DFT results

- BaPt2CuGa4 in R-3m, neutral interstitial oxygen atom, 32-atom cell, from the pure elements: LDA (remark: doubtful: it includes the strain energy of another functional's geometry) defect formation enthalpy ΔH_f -4.25 eV
- Ba2Ag in P31m, neutral vacancy on the barium sublattice (4-fold site), 27-atom cell, Ba-rich: HSE06 (remark: doubtful: it includes the strain energy of another functional's geometry) defect formation enthalpy ΔH_f 0.11 eV
- Ir2Co5Ni3 in Cm, neutral Ni vacancy (site 2 of 3), 30-atom cell, from the pure elements: PBEsol defect formation enthalpy ΔH_f 1.91 eV
- BaIrRhP2 in I-4m2, neutral vacancy on the barium sublattice, 25-atom cell, from the pure elements: HSE06 (remark: doubtful: it includes the strain energy of another functional's geometry) defect formation enthalpy ΔH_f 2.25 eV
- CeCu2In in Fm-3m, neutral vacancy on the indium sublattice, 32-atom cell, from the pure elements: SevenNet-0 (machine-learned potential) defect formation enthalpy ΔH_f 2.15 eV
- VPt12Au3 in P4/mmm, neutral vacancy on the platinum sublattice (site 1 of 5), 32-atom cell, from the pure elements: HSE06 (remark: doubtful: it includes the strain energy of another functional's geometry) defect formation enthalpy ΔH_f 1.41 eV
- Ca2Pd3Ag in R-3m, neutral silver on the palladium site, 24-atom cell, from the pure elements: PET-OMat-S (machine-learned potential) defect formation enthalpy ΔH_f 0.55 eV
- Y4AsPSe2 in P2/m, neutral vacancy on the phosphorus sublattice, 32-atom cell, from the pure elements: PBEsol defect formation enthalpy ΔH_f 4.07 eV
- In5AlAs3Sb3 in Amm2, neutral aluminum on the antimony site (6-fold site), 24-atom cell, from the pure elements: PBEsol+D3(BJ) (remark: doubtful: it includes the strain energy of another functional's geometry) defect formation enthalpy ΔH_f 0.99 eV
- In5GaP4As2 in P-4m2, neutral vacancy on the indium sublattice (next to 4 As), 24-atom cell, from the pure elements: LDA defect formation enthalpy ΔH_f 3.27 eV
- In3PAs2 in P21, neutral vacancy on the indium sublattice (site 2 of 3), 24-atom cell, from the pure elements: LDA (remark: doubtful: it includes the strain energy of another functional's geometry) defect formation enthalpy ΔH_f 3.90 eV
- In3Al3P5Sb in Cm, neutral vacancy on the phosphorus sublattice (site 1 of 5), 36-atom cell, from the pure elements: r2SCAN+D3(BJ) defect formation enthalpy ΔH_f 4.31 eV
- Ba8Bi5Te in I-4, neutral C interstitial, 28-atom cell, from the pure elements: optB88-vdW (remark: doubtful: it includes the strain energy of another functional's geometry) defect formation enthalpy ΔH_f 3.43 eV
- Li2CaAg2As2 in R-3m, neutral As-on-Ag antisite, 28-atom cell, from the pure elements: HSE06 (remark: doubtful: it includes the strain energy of another functional's geometry) defect formation enthalpy ΔH_f 1.15 eV
- La5Co2Ge in Fmmm, neutral germanium on the cobalt site, 32-atom cell, from the pure elements: BEEF-vdW (remark: doubtful: it includes the strain energy of another functional's geometry) defect formation enthalpy ΔH_f -1.09 eV
- Mg4Ag3Sn in R-3m, neutral vacancy on the tin sublattice, 32-atom cell, from the pure elements: LDA (remark: doubtful: it includes the strain energy of another functional's geometry) defect formation enthalpy ΔH_f 0.57 eV
- sigma-Ni2P2O7, neutral vacancy on the phosphorus sublattice, 44-atom cell, from the pure elements: r2SCAN+rVV10 (remark: not the ground state; doubtful: it includes the strain energy of another functional's geometry) defect formation enthalpy ΔH_f 13.60 eV
- RuCu8Al3 in P3m1, neutral vacancy on the aluminum sublattice (next to 5 Cu and 3 Ru), 48-atom cell, from the pure elements: r2SCAN defect formation enthalpy ΔH_f 2.22 eV
- GaBAs2 in P3m1, neutral boron on the arsenic site (site 2 of 6), 48-atom cell, from the pure elements: BEEF-vdW defect formation enthalpy ΔH_f 2.42 eV
- MgIn2HfO6 in R3, neutral H interstitial, 40-atom cell, from the pure elements: PET-OMat-S (machine-learned potential) defect formation enthalpy ΔH_f 0.54 eV
- YPd5Si in P4/mmm, neutral vacancy on the silicon sublattice, 28-atom cell, from the pure elements: PET-MAD-S 1.6 (machine-learned potential) defect formation enthalpy ΔH_f 3.28 eV
- Ti4ZnN2 in Cmcm, neutral vacancy on the titanium sublattice (14-fold site), 42-atom cell, from the pure elements: SevenNet-0 (machine-learned potential) defect formation enthalpy ΔH_f 2.53 eV
- Nb2MoAlC2 in P3m1, neutral vacancy on the carbon sublattice (site 4 of 4), 48-atom cell, from the pure elements: PET-MAD-S 1.6 (machine-learned potential) defect formation enthalpy ΔH_f 0.50 eV
- hcp Cd, neutral single vacancy, 36-atom cell, from the pure elements: LDA (remark: doubtful: it includes the strain energy of another functional's geometry) defect formation enthalpy ΔH_f 0.60 eV [lab value: Cd (P63/mmc): vacancy formation energy 38 kJ/mol]